bare Co(0001), surface Co atom (bonded to 9 Co, and to 2 F of the adsorbate; 0.1 Å above the adsorbate-free surface's top heavy atom) beside reacted XeF2 (split into Xe (with no bond to the surface) and 2 × F (on Co)), coverage 1.19 per nm² by r2SCAN+rVV10 (remark: other products may be lower) → d_min(Co–Co) 2.44 Å, largest bonded Co–Co distance 2.60 Å, Co–F bond length to the adsorbate 2.06 Å